Calculated properties

1. ordered Si0.5Ge0.5 in No. 8, +3% biaxial strain in the (001) plane, other dimensions held: r²SCAN+rVV10 mean electron effective mass 0.15 electron masses
2. ordered W0.5Mo0.5Se2, 2D slab, +2% biaxial strain in its plane: WC mean electron effective mass 0.39 electron masses
3. CsH2SbO4 in No. 4: PBE+D3 mean electron effective mass 0.63 electron masses
4. cinnabar (HgS) in P3221, -2% biaxial strain in the (0001) plane: PBE+D3(BJ) mean electron effective mass 0.69 electron masses [experiment: unstrained HgS (β, F-43m): electron mass 0.028 m_e]
5. In2GaPAs2 in No. 156: r²SCAN mean electron effective mass 0.04 electron masses
6. SrPbTi2O6 in No. 25: mBJ (remark: doubtful) mean electron effective mass 1.25 electron masses
7. Ge2SbScSe5 in No. 156: vdW-DF-C09 mean electron effective mass 0.61 electron masses
8. InGaN2 in P3m1, +0.75% uniaxial strain along [1-100]: GGA-PBEsol (remark: doubtful: the gap is so narrow that the bands may be inverted) mean electron effective mass 0.05 electron masses
9. SnGe3Si2N8 in Pm, +0.8% uniaxial strain along [100]: GGA-PBEsol mean electron effective mass 0.31 electron masses
10. KScTi2O6 in Amm2: GGA-PBEsol (remark: doubtful) mean electron effective mass 1.90 electron masses
11. Cd3Al2SiO8 in No. 8: DFT-LDA mean electron effective mass 0.29 electron masses
12. cubic lanthanum aluminum oxide, +3% uniaxial strain along [110]: GGA-PBE mean electron effective mass 0.57 electron masses
13. zinc-blende beryllium sulphide in No. 216, -3% uniaxial strain along [001], other dimensions held: r²SCAN mean electron effective mass 0.37 electron masses
14. GaAlO3 in No. 161, -0.5% biaxial strain in the (0001) plane: PW91 mean electron effective mass 0.35 electron masses
15. ordered CuAl0.5Ga0.5O2 in No. 164: GGA-PBE mean electron effective mass 0.53 electron masses
16. BN in Fmm2: r²SCAN+rVV10 mean electron effective mass 0.45 electron masses
17. SnSi2O6 in No. 21: GGA-PBEsol mean electron effective mass 0.62 electron masses
18. KSrCl3 in No. 127: PBE+D3+SOC mean electron effective mass 0.46 electron masses
19. monoclinic silver orthovanadate, +3% biaxial strain in the (001) plane, other dimensions held: r²SCAN (remark: doubtful) mean electron effective mass 2.16 electron masses
20. Zr3GeO8 in No. 38: r²SCAN mean electron effective mass 0.76 electron masses
21. titania (anatase): r²SCAN mean electron effective mass 0.65 electron masses [experiment: electron mass 1 m_e (anatase, approximate)]
22. Pb2AlTaO6 in P4/mmm: GGA-PBEsol (remark: doubtful) mean electron effective mass 0.41 electron masses
23. TiSnS4 in No. 164, on the lattice of HfSnS4: r²SCAN+rVV10 (remark: doubtful) mean electron effective mass 0.93 electron masses
24. ordered W0.5Mo0.5Te2, 2D slab, +1.6% biaxial strain in its plane: PW91 mean electron effective mass 0.39 electron masses